Calculated properties

Within RPBE//rev-vdW-DF2, the reaction tmm* → CH2C(CH)CH2* + H* on Ru(10-11) (tmm: trimethylenemethane) is found to have a barrier height from the adsorbed reactant to the transition state of 0.48 eV.